According to DFT-r2SCAN, the (100) surface of Cu2CdSnTe3S (Cm) (remark: may be polar) has a surface energy of 0.38 J/m2.
At the DFT-r2SCAN level, Sn2Hf5 (P-3m1, No. 164) shows a volume of 21.5 Å³/atom.
At the TDDFT on the F centre (PBE0, in an embedded cluster) level, Li2BrCl (R-3m) shows a mean energy of the F centre's absorption band by TDDFT of 3.26 eV, a photon energy of the lowest part of the F centre's band by TDDFT of 3.00 eV and a splitting of the F centre's band by TDDFT of 0.40 eV.
At the DFT-r2SCAN level, SnSc17B36 (R-3m, No. 166) shows a calculated band gap of 0.00 eV.
At the r²SCAN+rVV10 level, Li2AuGe (F-43m) shows a net moment of 0.00 μB/atom.
According to r²SCAN+rVV10, CdAg2SiTe2S2 (C2, No. 5) has a bulk modulus of 49 GPa.
According to DFT-r2SCAN, CsPdTe (C2/m) has a calculated band gap of 0.00 eV.
At the DFT-r2SCAN level, scandium orthoaluminate perovskite (Pnma, No. 62) shows an energy of formation of -3.57 eV/atom.
At the DFT-PBEsol level, the (001) face of cherepanovite (rhodium monoarsenide) shows a work function of 4.74 eV.
According to DFT-r2SCAN, GaZr2N (P6_3/mmc, No. 194) has an energy of formation of -1.27 eV/atom.
At the r²SCAN+rVV10 level, LiInSnSe4 (I-4) shows a density of 4.73 g/cm³, an energy above competing phases of 29 meV/atom and a cohesive energy of 3.38 eV/atom.
According to DFT-r2SCAN, Al2La3O7 (I4/mmm, No. 139) has a net moment of 0.00 μB/atom.
According to r²SCAN+U, HfVO4 (C2/m) has an energy of formation of -3.13 eV/atom.
At the DFT-HSE06 level, double perovskite IrCoLa2O6 shows a volume of 12.5 Å³/atom.
According to DFT-r2SCAN, a Cu3TeS3Cl(01-12) slab (R3m, No. 160) has a surface energy of 0.19 J/m2.
According to r²SCAN, against HSE06's band edges, In_Ga in ordered In0.5Ga1.5O3 (P-1, No. 2) has a defect's donor level, below the conduction-band bottom of 3.12 eV and a defect's deepest level, from the nearer band edge of 0.64 eV.